{"formula": "rhombohedral MnGeF6", "sg": "#148", "xc": "r2SCAN+U shifted to the HSE06 gap", "direct optical absorption onset E_onset at 1 μm⁻¹ [eV]": 5.89, "computed absorption edge offset above E_g [eV]": 0.68, "direct optical absorption onset E_onset at 10 μm⁻¹ [eV]": 6.72, "α_dir(589 nm) [per μm]": 0.00, "maximum theoretical PV efficiency for a 0.5-micrometer-thick absorber (direct absorption only) [%]": 0.0}
{"formula": "SiH2", "sg": "P21/m", "xc": "r2SCAN+rVV10 shifted to the HSE06 gap", "direct optical absorption onset E_onset at 1 μm⁻¹ [eV]": 4.74, "computed absorption edge offset above E_g [eV]": 0.34, "direct optical absorption onset E_onset at 10 μm⁻¹ [eV]": 5.41, "α_dir(589 nm) [per μm]": 0.00, "maximum theoretical PV efficiency for a 0.5-micrometer-thick absorber (direct absorption only) [%]": 0.0}
{"formula": "monoclinic C12H12N4O7", "sg": "#4", "xc": "r2SCAN+rVV10 shifted to the HSE06 gap", "direct optical absorption onset E_onset at 1 μm⁻¹ [eV]": 3.04, "computed absorption edge offset above E_g [eV]": 0.00, "direct optical absorption onset E_onset at 10 μm⁻¹ [eV]": 3.09, "α_dir(589 nm) [per μm]": 0.00, "maximum theoretical PV efficiency for a 0.5-micrometer-thick absorber (direct absorption only) [%]": 4.1}
{"formula": "orthorhombic Mn3Ba4O10", "sg": "#64", "xc": "r2SCAN+U shifted to the HSE06 gap", "direct optical absorption onset E_onset at 1 μm⁻¹ [eV]": 3.68, "computed absorption edge offset above E_g [eV]": 0.02, "direct optical absorption onset E_onset at 10 μm⁻¹ [eV]": 3.89, "α_dir(589 nm) [per μm]": 0.00, "maximum theoretical PV efficiency for a 0.5-micrometer-thick absorber (direct absorption only) [%]": 0.6}
{"formula": "orthorhombic CaNaCs2Cl5", "sg": "#36", "xc": "r2SCAN+rVV10 shifted to the HSE06 gap", "direct optical absorption onset E_onset at 1 μm⁻¹ [eV]": 6.34, "computed absorption edge offset above E_g [eV]": 0.09, "direct optical absorption onset E_onset at 10 μm⁻¹ [eV]": 7.17, "α_dir(589 nm) [per μm]": 0.00, "maximum theoretical PV efficiency for a 0.5-micrometer-thick absorber (direct absorption only) [%]": 0.0}
{"formula": "triclinic TiK4O4", "sg": "#2", "xc": "r2SCAN shifted to the HSE06 gap", "direct optical absorption onset E_onset at 1 μm⁻¹ [eV]": 5.52, "computed absorption edge offset above E_g [eV]": 0.81, "direct optical absorption onset E_onset at 10 μm⁻¹ [eV]": 6.26, "α_dir(589 nm) [per μm]": 0.00, "maximum theoretical PV efficiency for a 0.5-micrometer-thick absorber (direct absorption only) [%]": 0.0}
{"formula": "Gd4Si3S12", "sg": "P21/c", "xc": "r2SCAN shifted to the HSE06 gap", "direct optical absorption onset E_onset at 1 μm⁻¹ [eV]": 3.47, "computed absorption edge offset above E_g [eV]": 0.25, "direct optical absorption onset E_onset at 10 μm⁻¹ [eV]": 4.11, "α_dir(589 nm) [per μm]": 0.00, "maximum theoretical PV efficiency for a 0.5-micrometer-thick absorber (direct absorption only) [%]": 1.4}
{"formula": "Cu(VO)2(PO4)2", "sg": "P21/c", "xc": "r2SCAN+U shifted to the HSE06 gap", "direct optical absorption onset E_onset at 1 μm⁻¹ [eV]": 2.78, "computed absorption edge offset above E_g [eV]": 0.01, "direct optical absorption onset E_onset at 10 μm⁻¹ [eV]": 3.11, "α_dir(589 nm) [per μm]": 0.00, "maximum theoretical PV efficiency for a 0.5-micrometer-thick absorber (direct absorption only) [%]": 5.3}
{"formula": "triclinic C20H26Cl4F2N8P4", "sg": "#2", "xc": "r2SCAN+rVV10 shifted to the HSE06 gap", "direct optical absorption onset E_onset at 1 μm⁻¹ [eV]": 4.85, "computed absorption edge offset above E_g [eV]": 0.05, "direct optical absorption onset E_onset at 10 μm⁻¹ [eV]": 5.43, "α_dir(589 nm) [per μm]": 0.00, "maximum theoretical PV efficiency for a 0.5-micrometer-thick absorber (direct absorption only) [%]": 0.0}
{"formula": "orthorhombic Y2SiP4O15", "sg": "#18", "xc": "r2SCAN shifted to the HSE06 gap", "direct optical absorption onset E_onset at 1 μm⁻¹ [eV]": 8.36, "computed absorption edge offset above E_g [eV]": 0.80, "direct optical absorption onset E_onset at 10 μm⁻¹ [eV]": 8.53, "α_dir(589 nm) [per μm]": 0.00, "maximum theoretical PV efficiency for a 0.5-micrometer-thick absorber (direct absorption only) [%]": 0.0}
{"formula": "orthorhombic ScNa2F5", "sg": "#63", "xc": "r2SCAN shifted to the HSE06 gap", "direct optical absorption onset E_onset at 1 μm⁻¹ [eV]": 9.09, "computed absorption edge offset above E_g [eV]": 0.31, "direct optical absorption onset E_onset at 10 μm⁻¹ [eV]": 9.18, "α_dir(589 nm) [per μm]": 0.00, "maximum theoretical PV efficiency for a 0.5-micrometer-thick absorber (direct absorption only) [%]": 0.0}
{"formula": "C8H5ClN2O2", "sg": "P21/c", "xc": "r2SCAN+rVV10 shifted to the HSE06 gap", "direct optical absorption onset E_onset at 1 μm⁻¹ [eV]": 3.02, "computed absorption edge offset above E_g [eV]": 0.02, "direct optical absorption onset E_onset at 10 μm⁻¹ [eV]": 3.07, "α_dir(589 nm) [per μm]": 0.00, "maximum theoretical PV efficiency for a 0.5-micrometer-thick absorber (direct absorption only) [%]": 3.8}